First-principles data

[r2SCAN with semicore states] InGaZnO4 (amorphous), Ga atom (bonded to 4 O at 1.81 to 1.86 Å), defect-free quenched configuration #8 (remark: such values missed their lab check; a learned potential made the glass; the sign means little, as η is near 1): gallium-71 quadrupolar coupling C_Q = -16.0 MHz